First-principles data

| compound | system | method | remark | E$_{B}$(Cu 2p3/2) (E$_{F}$ = 0, calibrated to one experimental line) [eV] | binding energy offset of the copper 2p3/2 photoemission peak from the substrate's own peak [eV] |
|---|---|---|---|---|---|
| clean Cu(100) surface | surface Cu atom (bonded to 8 Cu, and to C of the adsorbate; level with the adsorbate-free surface's top heavy atom; one of 4 alike) beside reacted Mo(CO)6 (split into C5MoO5 (on Cu) and CO (on Cu)), adsorbed at a surface density of 0.99 × 10¹⁴ per cm² | PBEsol ΔSCF on r2SCAN+rVV10 geometries | its lab check passed, but had no case like this; other products may be lower | 932.89 | 0.08 |